DFT results

Q: What does DFT (LDA) give for Zn5S2Se2Te [Imm2]?
A: The volume is 21.9 Å³ per atom.

Q: What does DFT (r2SCAN) give for W$_5$Mo$_2$ [#69] (+3.6% uniaxial strain along [010])?
A: The volume is 16.1 Å³ per atom.

Task: estimate the DFT (r2SCAN) result for W$_3$Nb$_5$ [#35].
Answer: volume 17.1 Å³ per atom

Task: estimate the CHGNet 0.3.0 (machine-learned potential) result for CSi7 [R3].
Answer: volume 16.1 Å³ per atom

Task: estimate the SevenNet-l3i5 (machine-learned potential) result for KBa4Sb3O [I4/mcm].
Answer: volume 37.5 Å³ per atom

Q: What does DFT (PBE) give for PtNi$_3$Si$_4$ [#6] (+0.5% biaxial strain in the (001) plane)?
A: The volume is 13.1 Å³ per atom.

Task: estimate the DFT (LDA) result for In$_2$AlP$_2$Sb [#119] (-0.75% biaxial strain in the (001) plane).
Answer: volume 25.7 Å³ per atom

Task: estimate the PET-OMAD-S (machine-learned potential) result for ordered Hf$_{0.5}$Ti$_{0.5}$SiC$_2$ [#156] (-1.5% biaxial strain in the (0001) plane).
Answer: volume 12.1 Å³ per atom

Task: estimate the DFT (PBEsol) result for ordered In$_{0.5}$Ga$_{1.5}$O$_3$ [#155].
Answer: volume 10.5 Å³ per atom

Task: estimate the SevenNet-l3i5 (machine-learned potential) result for Ga$_2$AlAs$_3$ [#44].
Answer: volume 23.8 Å³ per atom

Task: estimate the PET-OMAD-S (machine-learned potential) result for ordered Zr$_{0.5}$Ti$_{0.5}$C [#123].
Answer: volume 11.4 Å³ per atom

Task: estimate the PET-OMAD-S (machine-learned potential) result for TaWN$_2$ [#156] (-0.8% biaxial strain in the (0001) plane).
Answer: volume 12.1 Å³ per atom

Task: estimate the DFT (PBE) result for RuCo [#166].
Answer: volume 12.5 Å³ per atom

Q: What does DFT (r2SCAN) give for ordered AlAs$_{0.5}$Sb$_{0.5}$ [#156]?
A: The volume is 26.1 Å³ per atom.

Task: estimate the DFT (PBEsol) result for Fe$_3$Co$_3$Si$_2$ [#160] (-1.5% biaxial strain in the (0001) plane).
Answer: volume 10.5 Å³ per atom

Task: estimate the DFT (LDA) result for GeSi$_2$ [#164] (+1% biaxial strain in the (0001) plane).
Answer: volume 20.6 Å³ per atom